DFT results

Q: What does PBEsol on r2SCAN geometries give for Na diffusing by the vacancy mechanism in Mo$_{3}$Al (space group Pm-3n, no. 223) (on Mo's site, paired with a vacancy of Mo) (remark: not checked against measurements)?
A: The solute–vacancy binding energy (positive = attractive) is 1.49 eV.

Task: estimate the r²SCAN result for the point defect Cl$_{P}$ in GaP (charge 0, atom: P with 4 Ga at 2.37 to 2.66 Å, 3.7 Å from the defect).
Answer: P Bader charge q (ground state) -0.78 e and shift in the QTAIM atomic charge of P from its value in the defect-free crystal 0.02 e

Q: What does transition-state theory on r2SCAN+rVV10 give for the etch step (*N)SiF3 + H2S(g) → *NH + SiF3(SH)(g) (H2S breaking the last Si-N back bond; once the site has reacted with 2 HF; the site also has a dative bond) on (0001)-oriented β-Si$_{3}$N$_{4}$ covered by NH$_{2}$ and NH species at respective areal densities of 6.0 and 6.0 per nm² (1.50 nm² cell) (remark: this method missed its lab check on barriers; other bonds change too; the reference surface relaxed to a lower form)?
A: The log10 of the reaction rate per free site in s⁻¹ from the gas phase at 1 Torr and 25 °C is -11.9, the log10 of the reaction rate per free site in s⁻¹ from the gas phase at 1 Torr and 250 °C is -5.9, the log10 of the reaction rate per free site in s⁻¹ from the gas phase at 1 Torr and 600 °C is -2.5, the log10 of the forward rate constant (s⁻¹) at 25 °C, starting from the adsorbed reactant is -7.5, the log10 of the forward rate constant (s⁻¹) at 250 °C, starting from the adsorbed reactant is 0.7 and the log10 of the forward rate constant (s⁻¹) at 600 °C, starting from the adsorbed reactant is 5.1.

Q: What does harmonic transition-state theory on r2SCAN+rVV10//rev-vdW-DF2 give for the reaction Ni(iPr-amd)2* → Ni(CH3CH(CH2)NC(CH3)NCH(CH3)CH3)(iPr-amd)* + H* on Al/Ni-terminated NiAl(110) precovered with 12.2 Al per nm² (1.64 nm² cell, iPr-amd: N,N'-diisopropylacetamidinate) (remark: the same calculation in rev-vdW-DF2 missed its lab check on clean surfaces' barriers; the surface itself rearranges; may be too fast, as any rise to the separated fragments isn't counted)?
A: The lg(k$_{fwd}$/s⁻¹) at 200 °C is 0.9, the lg(k$_{fwd}$/s⁻¹) at 300 °C is 3.0, the lg(k$_{fwd}$/s⁻¹) at 400 °C is 4.4 and the log10 of the reaction probability per gas-surface collision at 300 °C is 0.0.

Task: estimate the r²SCAN result for Mg on Cu's site in amorphous Cu50Zr50 (mean over sites) (remark: not checked against measurements; a learned potential made the glass).
Answer: formation energy of the substitutional atom, bulk Mg and Cu references 1.14 eV

Q: What does rev-vdW-DF2//r2SCAN+rVV10 give for the reaction AlMe2* → AlMe* + Me* (further dissociation; following AlMe3 → AlMe2* + Me*; the grafted Al is bonded to two O and one Zn of the surface) on clean wurtzite ZnO(10-10) surface (1.34 nm² cell) (remark: not checked against measurements)?
A: The reaction energy ΔE is -0.09 eV.

Q: What does BEEF-vdW on rev-vdW-DF2 geometries give for an ordered monolayer of the carboxylic acid C7HF5O2 (R-COOH → RCOO* + H*, R = pentafluorophenyl, H* on a surface anion) on pristine (111) face of Cu$_{2}$O (2.15 molecules per nm², 2 per cell) (remark: this kind of calculation missed its lab check; such changes were mostly too negative; a non-stoichiometric surface may be more stable; protons moved, so the layer isn't quite the equation's product; includes a rearrangement of the surface)?
A: The change in work function after coating, taken as the vacuum-level step with band bending neglected is 0.24 eV.

Q: What does rev-vdW-DF2//r2SCAN+rVV10 give for the reaction O-As(NMe2)2* + H2O → O-As(NMe2)(OH)* + HNMe2 (co-reactant's ligand exchange; following O-H* + As(NMe2)3 → O-As(NMe2)2* + HNMe2; the grafted As is bonded to one O of the surface) on α-cristobalite SiO$_{2}$(101) with a single-silanol density of 4.9 nm⁻² (1.63 nm² cell) (remark: r2SCAN+rVV10 missed its lab check on barriers)?
A: The activation energy E$_{a}$ measured from the adsorbed state is 0.96 eV, the E(TS) − E(separated reactants) is 0.23 eV and the reverse barrier from the adsorbed products is 0.01 eV.